Computed values

reaction Mo((CH3)3CN)(N(CH3)2)2* → Mo(N(CH3)2)2* + (CH3)3CN* on Mo(111) by optB88-vdW//rev-vdW-DF2 (remark: the same calculation in rev-vdW-DF2 missed its lab check) -> activation energy from the adsorbed reactant 0.34 eV
orthorhombic Pca2_1 HfO2 with Y and Ce on 6.25% and 3.12% of the cation sites and compensating V_O on 1.56% of the O sites, stress-free, one quasi-random Hf29Y2CeO63 cell, uniform polarization reversal through the tetragonal structure by r²SCAN+rVV10 -> saddle-point volume per cation site 33.63 Å³, calculated band gap E_g (at the transition state) 2.47 eV
gas-phase dissociative ionization e⁻ + PHEt → PEt + H⁺ + 2 e⁻ by PBE0-D3(BJ)//ωB97X-D3(BJ) (remark: not checked against measurements) -> 0 K thermochemical threshold energy 16.77 eV
gallium–strontium neutral-atom pair in isolation, lowest electronic state found, relative to the separate atoms by scalar-relativistic MP2 (remark: not checked against measurements) -> interatomic potential energy U(r) at r = 2.6 Å 0.280 eV
monoclinic ZrO2(001) slab supported on non-crystalline SiO2, O atom (bonded to 2 Si at 1.62 Å with an angle of 131°; 6.7 Å into the amorphous SiO2 from the interface) in a stack by HSE06 ΔSCF (remark: atoms' shifts narrowly missed their lab check; one small model of the interface; includes this model's interface dipole) -> O 1s binding energy shift with respect to the average peak position within the monoclinic ZrO2 1.91 eV
the reaction IrF2* + H* → IrF* + HF* on Ir(211) by RPBE//rev-vdW-DF2 (remark: this method puts whole depositions too far uphill) -> Δ_rE for separately adsorbed species -0.16 eV
TiN, O–vacancy defect pair (O_N–Vac_N), in the lowest form on its migration path by DFT-PBEsol (remark: a rival form or path lies close; not checked against measurements) -> lowest eigenvalue of the elastic dipole tensor (positive for lattice expansion) 0.3 eV, intermediate eigenvalue of the elastic dipole tensor (positive for lattice expansion) 0.5 eV, P_1 (elastic dipole principal values ordered P_1 ≥ P_2 ≥ P_3, positive for dilatation of the crystal) 0.7 eV
F interstitial in amorphous Ga-Zn-O (Ga:Zn = 2:1), charge -1, as a fluoride ion, with F bonded to Ga at 2.05 Å, Ga at 2.05 Å by DFT (r2SCAN) (remark: a learned potential made the glass) -> maximum harmonic wavenumber ν̃_max of the defect atoms, host held fixed 400 1/cm, Bader charge on that F atom -0.81 e
pristine Ru(0001), reaction [C4H9S]* + MoCl5 → Cl* + [C4H9S]MoCl4 at a full inhibitor layer of butanethiol (bound by BuSH → C4H9S* + ½ H2; 5.7 per nm²), less one molecule per cell,, 1.57 nm² cell by rev-vdW-DF2//r²SCAN+rVV10 (remark: not checked against measurements; the separated products may be too high) -> reaction energy including product desorption, relative to the separated reactants 0.72 eV
tetragonal P42/nmc phase of ZrO2 with 1.56% of the O sublattice left vacant without charge compensation, clamped to the polar phase's (001) plane at 0% biaxial strain, in its own lowest orientation, Zr32O63 cell by r²SCAN+rVV10 -> Z*(Zr), mean 5.39 e, Z*(O), mean -2.74 e
InMe3 adsorbed on fluorinated anatase TiO2(101), with 5.2 terminal F and 5.2 bridging F per nm², coverage 0.86 per nm², reacted: split into InCH3 (on F and O) and C2H6 (unbound), 2 In-C bonds opened and 1 C-C bond formed by RPBE-D3//r²SCAN+rVV10 (remark: not checked against measurements; electrons probably enter the slab's conduction band, so it's sensitive to the cell and method; other products may be lower) -> reactive adsorption energy from the gas (negative if exothermic) -2.29 eV
ionizing electron–Cu(PF3) collision yielding PF3⁺ + Cu + 2e in the gas phase by B2GP-PLYP-D3(BJ)//ωB97X-D3(BJ) (remark: not checked against measurements) -> 0 K thermochemical threshold energy 11.59 eV